Compound & Symmetry & System & Method & Lowest Γ-point phonon frequency excluding acoustic modes (imaginary reported as negative) [cm⁻¹] \\
\hline
SrCaAu$_2$Ga$_2$ & P$\bar{3}$m1, no. 164 & under uniaxial strain of +1.5% in the [1$\bar{1}$00] direction, other dimensions fixed & SevenNet-0 (machine-learned potential) & 39.77 \\
TiSnTe4 & P3m1 & on the lattice of ZrSnTe4 & rVV10 & 10.44 \\